First-principles data

hexagonal EuNi$_2$Ga (P6$_3$/mmc) by DFT (r2SCAN) → lowest optical phonon at the zone centre (negative if imaginary) 44.28 cm⁻¹
LuPdAl (Pnma) by v2-sregTM → density of states within about 0.4 eV of the Fermi level 0.472 states/eV per atom
CdSnSTe (P4/mmm) by DFT (r2SCAN) → volume 26.5 Å³ per atom
Al4Fe2IrRh (P4/mmm) by PET-OMat-S (machine-learned potential) → bulk modulus 193 GPa
hexagonal Cs$_2$AgAuS$_2$ (P$\bar{6}$m2), P-6m2 order with 50% unlike pairs by MS1 (remark: doubtful: it includes the strain energy of another functional's geometry) → energy relative to the P-6m2 order with 0% unlike pairs 4.086 meV/atom
cubic Fe$_5$Al$_3$ (Im$\bar{3}$m), -1% biaxial strain in the (001) plane by DFT (r2SCAN) (remark: doubtful) → volume 12.7 Å³ per atom
elpasolite Cs$_2$NaInBr$_6$ by WC → mean electron mass 0.31 electron masses
orthorhombic La$_3$Pd$_4$Ga$_4$ (Immm) by optB88-vdW (remark: doubtful: it includes the strain energy of another functional's geometry) → energy of formation -0.82 eV per atom
monoclinic LiZr$_3$O$_6$ (Cm) by DFT (PBEsol) → density of states within about 0.2 eV of the Fermi level 0.397 states/eV per atom
cubic RhBiSe (P2$_1$3) by MS0 → calculated band gap 0.52 eV
tetragonal RuCu$_3$Al$_5$ (I$\bar{4}$m2) by PET-OMat-S (machine-learned potential) → lowest optical phonon at the zone centre (negative if imaginary) 93.19 cm⁻¹
triclinic Ba$_4$SnGe$_3$O$_{12}$ (P1), +1% biaxial strain in the (001) plane by hybrid DFT (HSE06) → longest distance from Ge to its first shell of neighbours 1.822 Å, strain normal to the (001) plane -0.818 %